Computed values

At the rev-vdW-DF2//r2SCAN+rVV10 level, the reaction N-H* + Hf(MeCp)2Me(OMe) → N-Hf(MeCp)2(OMe)* + CH4 (Hf(MeCp)2Me(OMe) = methoxo(methyl)bis(methylcyclopentadienyl)hafnium) at a full inhibitor layer of acetic acid (bound by AcOH + NH2* → C2H3O2* + NH3; 4.3 per nm²) on amorphous Si3N4 with 4.3 NH2 and 4.3 NH per nm² (1.16 nm² cell) (remark: not checked against measurements; a spectator ligand has slipped on or left its metal; its edge-sharing tetrahedra may be unusually reactive; one patch of a glass that a learned potential made; the slab has a lower form) shows an ETS relative to the separated reactants of 1.97 eV, an activation barrier from the adsorbed state of 2.71 eV, an increase in TS energy caused by the inhibitor, relative to the uninhibited surface, each at its best site of 1.79 eV, an energy of the adsorbed products relative to the separated reactants of 0.83 eV and a reaction energy from the separated reactants to the separated products of -0.14 eV.
At the rev-vdW-DF2//r2SCAN+rVV10 level, the reaction O-H* + AlMe3 → O-AlMe2* + CH4 (AlMe3 = trimethylaluminium) at a full inhibitor layer of bis(dimethylamino)dimethylsilane (bound by SiMe2(NMe2)2 + H* → SiC4H12N* + C2H7N; 2.1 per nm²) on amorphous SiO2 with 4.1×10¹⁴ OH/cm² (1.45 nm² surface unit cell) (remark: not checked against measurements; one patch of a glass that a learned potential made; the slab has a lower form) shows an ETS relative to the separated reactants of 0.20 eV, an activation barrier from the adsorbed state of 1.32 eV, an increase in TS energy caused by the inhibitor, relative to the uninhibited surface, each at its best site of 0.99 eV, an energy of the adsorbed products relative to the separated reactants of -1.40 eV and a reaction energy from the separated reactants to the separated products of -1.55 eV.
At the ωB97M-V//r2SCAN+rVV10 level, the reaction Mo(CO)6 → Mo(CO)5* + CO at a full inhibitor layer of CF3COOH (bound by CF3COOH + OH* → C2O2F3* + H2O; 3.6 per nm²), less one molecule per cell, on amorphous Al2O3 with 7.2 OH per nm² (1.11 nm² cell) (remark: not checked against measurements; one patch of a glass that a learned potential made; the slab has a lower form) shows an ETS relative to the separated reactants of 0.56 eV, an activation barrier from the adsorbed state of 1.68 eV, an energy of the adsorbed products relative to the separated reactants of 0.10 eV and a reaction energy from the separated reactants to the separated products of 0.28 eV.
At the r2SCAN+rVV10 level, the reaction Ru(PhEt)(Et-chd) → Ru(PhEt)* + Et-chd* (Ru(PhEt)(Et-chd) = (1-ethyl-1,4-cyclohexadiene)(ethylbenzene)ruthenium) at a full inhibitor layer of butanal (bound by butanal → C4H7O* + ½ H2; 3.8 per nm²), less one molecule per cell, on clean (0001) surface of ruthenium (1.57 nm² surface unit cell) (remark: not checked against measurements; from a constrained structure, not a true saddle; the inhibitors move aside, over an unknown barrier) shows an ETS relative to the separated reactants of 0.96 eV, an activation barrier from the adsorbed state of 1.93 eV and an increase in TS energy caused by the inhibitor, relative to the uninhibited surface, each at its best site of 3.07 eV.